Within r²SCAN, NiSb in contact with InGaAs2 (001) is found to have a γ_int of 0.82 J m-2.
TaC in contact with AlN (0001) was studied in r²SCAN, where its γ_int equals 1.62 J m-2.